Calculations on gaseous SbCl3(py) (name: trichloro(pyridine)antimony) with binary-encounter-Bethe (BEB) theory on Hartree-Fock orbitals with an ωB97M-V threshold (remark: not checked against measurements) yield a total electron impact ionisation cross-section at 10 eV of 0.112 Å², a total electron impact ionisation cross-section at 12 eV of 0.872 Å², a total electron impact ionisation cross-section at 15 eV of 3.78 Å², a total electron impact ionisation cross-section at 20 eV of 9.36 Å², a total electron impact ionisation cross-section at 30 eV of 17.3 Å² and a total electron impact ionisation cross-section at 50 eV of 23.7 Å².